An In atom (bonded to 5 O; 3.89 Å from the defect) at an O vacancy holding one H (charge +1; as H on metal; the missing O was bonded to 1 In, 1 Ga and 1 Zn; nearest metals Zn at 1.9 Å, Ga at 2.0 Å, In at 2.2 Å, Ga at 2.6 Å and Ga at 2.9 Å) in amorphous InGaZnO₄ (a-InGaZnO₄) was studied in DFT (r2SCAN) (remark: not checked against measurements; a learned potential made the glass; without the cell's charged background, about 0.2 eV higher per unit of positive charge; with the core hole its sign may differ), where its initial-state In 1s binding-energy shift (relative to its element's mean in the defect-free film) equals -0.23 eV and its initial-state In 1s binding-energy shift (relative to the same atom without the defect) equals 0.00 eV.
Within transition-state theory on r²SCAN+rVV10, (2,4-dimethylpentadienyl)(ethylcyclopentadienyl)ruthenium adsorbed on a full inhibitor layer of butanethiol (bound by BuSH → C4H9S* + ½ H2; 5.7 per nm²), less one molecule per cell, on clean ruthenium (0001) surface (surface cell area 1.57 nm², p = 10 Pa) (remark: not checked against measurements; with estimated vibrations) is found to have a log10 of the equilibrium fractional coverage by the intact molecule, ignoring reactions (250 °C) of -9.8.
Within rev-vdW-DF2//r²SCAN+rVV10, the reaction Mo(PhEt)(PhEt·H)* + H2 → Mo(PhEt·H)(H2)* + PhEt (with the co-reactant's H-H bond parted) on amorphous SiO2 with 4.1 OH per nm², carrying the product of O-H* + Mo(PhEt)2 → O-Mo(PhEt)(PhEt·H)* (1.45 nm² cell) (remark: not checked against measurements; a structure isn't fully relaxed; one patch of a glass that a learned potential made; the precursor's own reaction is doubtful; the slab has a lower form) is found to have a reaction energy (from the separated reactants to the separated products) of 2.28 eV.
The reaction O-[C3H9Si]* + Hf(NMe2)4 → O-Hf(NMe2)3* + [C3H9Si]NMe2 (Hf(NMe2)4 = tetrakis(dimethylamido)hafnium) at a full inhibitor layer of hexamethyldisilazane (bound by SiMe3(NHSiMe3) + H* → SiC3H9* + SiC3H11N; 2.5 per nm²), less one molecule per cell, on amorphous HfO₂ with 6.7 OH/nm² (surface cell area 1.19 nm²) was studied in HSE06-D3(BJ)//r²SCAN+rVV10 (remark: not checked against measurements; from a constrained structure, not a true saddle; one patch of a glass that a learned potential made; other bonds change too), where its transition-state energy (relative to the separated reactants) equals -0.18 eV and its activation barrier (from the adsorbed state) equals 1.05 eV.
Within transition-state theory on r²SCAN+rVV10, the reaction MoO2Cl2 → MoO2Cl* + Cl* at a full inhibitor layer of hexafluoroacetylacetone (enol) (bound by Hhfac → C5HO2F6* + ½ H2; 2.6 per nm²) on clean molybdenum (110) surface (surface cell area 1.54 nm², p = 10 Pa) (remark: not checked against measurements; from a constrained structure, not a true saddle; the top may be a constrained point on the way into the layer; with estimated vibrations) is found to have a log10 of the prefactor of the reaction from the adsorbed state in s⁻¹ (400 °C) of 11.8 and a log10 of the rate constant of the reaction from the adsorbed state in s⁻¹ (400 °C) of -1.3.
Within r²SCAN ΔSCF on r²SCAN+rVV10 geometries, a surface Si atom (bonded to 3 Si, and to F of the adsorbate; 0.3 Å below the adsorbate-free surface's top heavy atom) beside reacted HF (split into F (on Si) and H (on Si)) on bare Si(100), with buckled dimers (p(2×2)) (coverage 0.85 per nm²) (remark: other products may be lower) is found to have a core-level Si 2p3/2 binding energy (from the vacuum level of the adsorbate-free surface, calibrated to one measured line) of 105.54 eV, a core-level Si 2p3/2 binding-energy shift (relative to the substrate's own line) of 1.30 eV, an initial-state part of the Si 2p3/2 shift (relative to the substrate's own line) of 0.90 eV and a final-state (screening) part of the Si 2p3/2 shift (relative to the substrate's own line) of 0.40 eV.
Within r²SCAN+rVV10, BCl₃ on clean C54-TiSi₂(001) (molecular adsorption, coverage 0.64 nm⁻²) (remark: the thin slab distorts; the surface is metastable, as it has a lower form) is found to have a net Bader charge on the adsorbate of -1.32 e and a work function change on adsorption of 0.26 eV.
Within ωB97X-D3(BJ), the gas-phase abstraction Ru(dmbd)(CO)3 + H → Ru(CH3C(CH2)C(CH2)CH2)(CO)3 + H2 (dmbd: 2,3-dimethylbutadiene) is found to have a Hirshfeld charge on the Ru in the first product of 0.29 e, a H-H distance (new bond in the second product) of 0.76 Å and a H-H Mayer bond order (new bond in the second product) of 1.00.